{"formula": "amorphous InGaZnO4", "case": "Zn atom (neighbours O at 1.97, 2.00, 2.05 and 2.11 Å; nearest metal In at 2.98 Å; 1.86 Å from the defect) at an O vacancy (charge +2; the missing O was bonded to 1 In, 1 Ga and 2 Zn; nearest metals Zn at 1.9 Å, Ga at 2.4 Å, Zn at 2.5 Å, In at 2.6 Å and Ga at 3.4 Å)", "xc": "DFT-r2SCAN", "remark": "not checked against measurements; a learned potential made the glass; includes a lasting rearrangement of the glass; without the cell's charged background, about 0.2 eV higher per unit of positive charge; with the core hole its sign may differ", "Zn 1s binding energy shift in the initial-state approximation, relative to the Zn mean in the pristine film [eV]": 0.43, "initial-state Zn 1s core-level shift (CLS) from the same atom's binding energy in the pristine structure [eV]": 0.65}